the oxygen vacancy (V_O) close to the interface of indium-terminated InAs(001) with Al2O3 (0.4 Å into the amorphous Al2O3 from interface 1, the upper cation-terminated (001) face of InAs against Al2O3) was studied in r2SCAN (remark: one site in one model; shallow levels aren't counted; includes a wider rearrangement of the stack; a lower structure may be missing), where its stable charge from the valence band maximum to the conduction band minimum of InAs equals 2 e.